Computed values

Task: estimate the HSE06 result for trigonal BiGe2SbTe5 (P3m1, #156).
Answer: computed minimum direct band gap 0.706 eV

Q: What does LDA give for MoSeTe (P63mc) (-1.6% biaxial strain in the (0001) plane)?
A: The computed minimum direct band gap is 1.185 eV.